First-principles data

Formula  Space group  Functional  Degree of cancellation of the positive thermal expansivity contribution by negative-γ phonon modes at T = 300 K (r2SCAN meta-GGA) [%]  r2SCAN full-QHA average linear CTE at 300 K [×10⁻⁶ K⁻¹]  Absolute difference between the r2SCAN mean linear thermal expansion coefficient at 300 K and 21 × 10⁻⁶/K [×10⁻⁶ K⁻¹]
Ge₃Si₁₃  P1, no. 1  r2SCAN  14  3.6  17.5